Pt4Pd4Zn (I4/mmm) by r2SCAN -> a 8.268 Å, c lattice constant 3.936 Å, ρ 15.70 g/cm^3, nearest-neighbor distance averaged over all atoms 2.719 Å, minimum interatomic distance 2.712 Å
Ba2Pt5Au5 (No. 47), Pd-for-Au substitution (PdAu) (6-fold site), site fraction 1/10 by r2SCAN -> a 4.468 Å, unit cell dimension b 5.600 Å, c lattice constant 9.817 Å, avg. dopant–NN distance (6 neighbors) 2.739 Å, change in cell volume per atom -0.695 %
Ca2Pd2Si (Fdd2), Sc substituting for Ca, 1 in 12 by r2SCAN -> a 9.854 Å, unit cell dimension b 15.17 Å, c lattice constant 5.552 Å, avg. dopant–NN distance (15 neighbors) 3.277 Å, change in cell volume per atom -1.250 %
In2SnTe (No. 122), Ge-for-Sn substitution (GeSn), site fraction 1/8 by PBEsol -> a 6.622 Å, c lattice constant 12.99 Å, avg. dopant–NN distance (4 neighbors) 2.646 Å, change in cell volume per atom -1.288 %
RbFeS2O8 (No. 147) by r2SCAN (remark: not the ground state) -> a 4.877 Å, c lattice constant 8.304 Å
Sr3As2 (P-3m1), Ge substituting for As, 1 in 12 by PBEsol -> a 5.244 Å, c lattice constant 6.670 Å, avg. dopant–NN distance (8 neighbors) 3.268 Å, change in cell volume per atom 0.174 %
Ag3CuO2 (R-3m), S substituting for O, 1 in 8 by r2SCAN -> a 7.059 Å, average distance from the dopant site to its nearest neighbor 2.083 Å, change in cell volume per atom 4.479 %
monoclinic arsenic triselenide (No. 14), Cl-for-Se substitution (ClSe) (site 1 of 3), site fraction 1/24 by r2SCAN+D3(BJ) -> a 4.331 Å, unit cell dimension b 9.930 Å, c lattice constant 12.81 Å, avg. dopant–NN distance (2 neighbors) 2.673 Å, change in cell volume per atom -0.251 %
SrCa3Hf4O12 (Pm), Sb substituting for Ca (site 2 of 3), 1 in 6 by HSE06 -> a 5.664 Å, unit cell dimension b 8.062 Å, c lattice constant 5.756 Å, avg. dopant–NN distance (8 neighbors) 2.835 Å, change in cell volume per atom 1.337 %
NbRuNiAl (F-43m), Pd substituting for Ru, 1 in 8 by r2SCAN -> a 6.090 Å, avg. dopant–NN distance (8 neighbors) 2.652 Å, change in cell volume per atom 0.517 %
MgMoF6 (No. 12) by HSE06+D3 -> a 5.018 Å, c lattice constant 5.012 Å, ρ 3.761 g/cm^3, nearest-neighbor distance averaged over all atoms 1.957 Å, angle β between the conventional lattice vectors a and c 102.3 degrees, mean layer spacing 4.208 Å
Li2MnBr2Cl2 (No. 25) by r2SCAN -> a 3.765 Å, unit cell dimension b 10.75 Å, c lattice constant 7.548 Å, ρ 3.256 g/cm^3, nearest-neighbor distance averaged over all atoms 2.594 Å, average distance between Li and its 6 nearest neighbours 2.676 Å
ordered Hf0.5Ti0.5O2 (No. 4) by r2SCAN -> a 4.846 Å, unit cell dimension b 4.942 Å, c lattice constant 5.098 Å
ordered Mg0.5Hg0.5Te (No. 122) by HSE06 -> a 6.499 Å, c lattice constant 13.08 Å, ρ 5.774 g/cm^3, nearest-neighbor distance averaged over all atoms 2.809 Å, minimum interatomic distance 2.797 Å
Ta4N5 (No. 87), Sb-for-Ta substitution (SbTa), with 6.25% antimony by r2SCAN -> a 6.914 Å, c lattice constant 4.275 Å, avg. dopant–NN distance (6 neighbors) 2.179 Å, change in cell volume per atom 1.663 %
MnCr2TaO8, (010) film, about 10 Å thick (on the ordered crystal's own axes) by PBEsol (remark: not the ground state) -> a 5.869 Å, unit cell dimension b 6.365 Å, nearest-neighbor distance averaged over all atoms 1.878 Å, out-of-plane distance between the outermost atoms 8.854 Å